ωB97M-V//r2SCAN+rVV10 gives the reaction Ga(HCOO)* + F* + HCOOH(g) → Ga(HCOO)2* + HF(g) at the added Ga atom (originally bonded to 6 F) on GaF₃ (011̄2) with one GaF₃ unit added (simulation cell with a 2.01 nm² cross-section parallel to the surface) (remark: not checked against measurements; a state may be metastable) a reaction energy ΔE for taking up the ligand of -0.65 eV.
r2SCAN+rVV10 gives the reaction GaCl3* + DME(g) → GaCl3(DME)* (DME = 1,2-dimethoxyethane) at a top Ga atom (originally bonded to 3 O) on bare β-Ga2O3(010) (1.37 nm² cell) (remark: not checked against measurements; a state may be metastable; the surface is metastable, as it has a lower form) a reaction energy ΔE for taking up the ligand of -1.12 eV.
RPBE//r2SCAN+rVV10 gives the reaction Hf* + F* + iPrOH(g) → Hf(OiPr)* + HF(g) at a top Hf atom (originally bonded to 6 F; already out on the surface, 6.3 Å from its lattice site) on m-HfO₂(1̄11) fluorinated to 18.3 F per nm² (restructured surface, 1.31 nm² supercell) (remark: not checked against measurements; a state may be metastable; the surface has many rebuilt forms, and lower ones may exist; the surface is metastable, as it has a lower form) a reaction energy ΔE for taking up the ligand of 1.53 eV.
HSE06-D3(BJ)//r2SCAN+rVV10 gives the reaction Hf(OCH3)2* + F* + CH3OH(g) → Hf(OCH3)3* + HF(g) at the added Hf atom (originally bonded to 6 F) on HfF₄ (100) with one HfF₄ unit added (simulation cell with a 1.52 nm² cross-section parallel to the surface) (remark: not checked against measurements) a reaction energy ΔE for taking up the ligand of 0.00 eV.
RPBE//r2SCAN+rVV10 gives the reaction AlI* + F* + SiI4(g) → AlI2* + SiFI3(g) at a top Al atom (originally bonded to 3 F and 3 O) on fluorinated α-Al2O3(0001), with 10.2 F per nm² (in a rebuilt form of the surface, 1.37 nm² cell) (remark: not checked against measurements; a state may be metastable; the surface has many rebuilt forms, and lower ones may exist) a reaction energy ΔE for taking up the ligand of 0.26 eV.
RPBE//r2SCAN+rVV10 predicts that the reaction Al(C2H5)2* + F* + Zn(C2H5)2(g) → Al(C2H5)3* + ZnF(C2H5)(g) at a top Al atom (originally bonded to 6 F) on sixfold-coordinated site on the α-AlF₃ (011̄2) surface (simulation cell with a 1.92 nm² cross-section parallel to the surface) (remark: not checked against measurements; a state may be metastable) has a reaction energy ΔE for taking up the ligand of 1.49 eV.
rev-vdW-DF2//r2SCAN+rVV10 gives the reaction ZrI2* + F* + SiI4(g) → ZrI3* + SiFI3(g) at a top Zr atom (originally bonded to 6 F) on β-ZrF4(-111) (1.80 nm² cell) (remark: not checked against measurements) a reaction energy ΔE for taking up the ligand of 0.10 eV.
rev-vdW-DF2//r2SCAN+rVV10 predicts that the reaction Sn(C2H5)2* + F* + C2H6(g) → Sn(C2H5)3* + HF(g) at a top Sn atom (originally bonded to 6 F) on SnF₄(001) surface (simulation cell with a 1.65 nm² cross-section parallel to the surface) (remark: not checked against measurements; a state may be metastable) has a reaction energy ΔE for taking up the ligand of 1.36 eV.
HSE06-D3(BJ)//r2SCAN+rVV10 gives the reaction Sn(SCH3)* + F* + CH3SH(g) → Sn(SCH3)2* + HF(g) at a top Sn atom (originally bonded to 5 O and 1 F) on fluorinated (110) surface of rutile SnO₂ bearing 9.3 F atoms per nm² (simulation cell with a 1.29 nm² cross-section parallel to the surface) (remark: not checked against measurements; a state may be metastable; a structure isn't fully relaxed; its electronic state is in doubt; sensitive to the slab's thickness) a reaction energy ΔE for taking up the ligand of 1.79 eV.
ωB97M-V//r2SCAN+rVV10 gives the reaction Sc* + F* + HCOOH(g) → Sc(HCOO)* + HF(g) at a top Sc atom (originally bonded to 6 F) on hexacoordinate site on the (100) face of ScF₃ (simulation cell with a 1.62 nm² cross-section parallel to the surface) (remark: not checked against measurements) a reaction energy ΔE for taking up the ligand of -0.82 eV.